## monoclinic Ni(NH$_{3}$)$_{2}$Cl$_{2}$ (C2/m)
HSE06+D3 results
formation energy per atom: -0.7 eV atom⁻¹

## AgF3 (Cmmm)
DFT-PBE results
formation energy per atom: -0.9 eV atom⁻¹

## rhombohedral Li$_{2}$V$_{3}$O$_{7}$ (R3)
r2SCAN+U results
formation energy per atom: -2.4 eV atom⁻¹

## orthorhombic BaMgF$_{4}$ (Cmc2$_{1}$)
PBE0 results
formation energy per atom: -3.9 eV atom⁻¹

## monoclinic MnZrNb$_{2}$O$_{8}$ (P2)
r2SCAN+U results
formation energy per atom: -3.1 eV atom⁻¹

## rhombohedral Zr$_{2}$Ir$_{3}$Si (R$\bar{3}$m)
DFT-r2SCAN results
formation energy per atom: -1.0 eV atom⁻¹

## cubic InTe (Fm$\bar{3}$m)
DFT-r2SCAN results
formation energy per atom: -0.4 eV atom⁻¹
experiment: InTe (I4/mcm): formation enthalpy -17.2 kcal/mol, or -0.373 eV/atom (298 K)

## AuGaCl4 (C2/m)
rev-vdW-DF2 results
formation energy per atom: -0.9 eV atom⁻¹